Calculated properties

- amorphous InGaZnO4 (cooled at 270 K/ps), Ga atom (bonded to 6 O; 3.53 Å from the defect) at an O vacancy holding one H (charge -1; as H on metal; the missing O was bonded to 2 In and 2 Zn; nearest metals Zn at 1.7 Å, Zn at 1.9 Å, In at 2.7 Å, In at 2.7 Å and Ga at 3.2 Å): HSE06 on r2SCAN geometries (remark: such values missed their lab check; a learned potential made the glass; metals trap two of the electrons, and in HSE06 such forms are almost never as stable as charge +1; includes a lasting rearrangement of the glass; the sign means little, as η is near 1) ⁷¹Ga quadrupole coupling constant (C_Q) -4.1 MHz